{"formula": "ThHf2Se6", "sg": "P-31m", "case": "element: Se", "xc": "r²SCAN+rVV10", "energy to create one selenium vacancy on a crystal facet [eV]": 4.22}
{"formula": "Ga2 Hf3 In1 Se9", "sg": "P-31m", "case": "element: Se", "xc": "r²SCAN+rVV10", "energy to create one selenium vacancy on a crystal facet [eV]": 4.06}
{"formula": "Ga1 Se3 Zr1", "sg": "P-3m1", "case": "element: Se", "xc": "r²SCAN+rVV10", "energy to create one selenium vacancy on a crystal facet [eV]": 3.38}
{"formula": "GaHfSe3", "sg": "R3m", "xc": "r²SCAN+rVV10", "energy to create one selenium vacancy on a crystal facet [eV]": 3.73}